compound  theory  remark  result
single Ag atom adsorbed on the Cl-passivated Si(100)-2×1 surface with one Cl per dimer atom  r2SCAN+rVV10  -  distance to the closest Si atom at the transition state for the easiest surface hop 2.75 Å; adatom height at the transition state of the easiest hop, relative to the clean surface's outermost atom -1.92 Å; Bader charge at the saddle point of the lowest-barrier hop 0.18 e; adatom local spin magnetic moment, magnitude, by Hirshfeld analysis at the saddle of the minimum-barrier hop 0.20 Bohr magnetons
Cl/NiSi(010) (single adatom, clean surface, Pnma setting with b shortest)  r2SCAN+rVV10  probably depends on the cell's size; the thin slab distorts; the surface is metastable, as it has a lower form  nearest-neighbour distance to Si at the preferred adsorption site 2.09 Å; vertical distance above the outermost atom of the clean surface, at the minimum-energy site 2.05 Å; QTAIM (Bader) charge at the minimum-energy site -0.78 e; abs(μ_spin) on the adatom (Hirshfeld, lowest site) 0.00 Bohr magnetons
a single Cu adatom on Cu(100) with Si in a quarter of its top layer  r2SCAN+rVV10  the added element's arrangement is assumed  nearest-neighbour distance to Si at the preferred adsorption site 2.26 Å; vertical distance above the outermost atom of the clean surface, at the minimum-energy site 1.45 Å; QTAIM (Bader) charge at the minimum-energy site -0.11 e; abs(μ_spin) on the adatom (Hirshfeld, lowest site) 0.00 Bohr magnetons